Calculated properties

DD-PBE0 run on an interstitial O2 molecule in amorphous Ga-Zn oxide (Ga:Zn = 2:1) (remark: a learned potential made the glass; not checked against measurements, and a related check on crystals missed) finished: standard deviation of the (0/-2) charge transition level across sites adjacent to voids = 0.32 eV, standard deviation of the (0/-1) charge transition level across sites adjacent to voids = 0.48 eV, standard deviation of the (-1/-2) charge transition level across sites adjacent to voids = 0.34 eV